H_i in low-density a-InGaZnO4 (ρ = 5.53 g/cm³), simulation cell of 168 atoms, sample ID 1
functional: HSE06
remark: a learned potential made the glass; not checked against measurements; the RPA puts such levels lower in energy
level depth E_C − ε(+1/-1) with each charge at its own most stable site (charge -1 limited to the hydride form): -0.78 eV
E_c − E(+1/-1), lowest-energy site for each charge state: -0.35 eV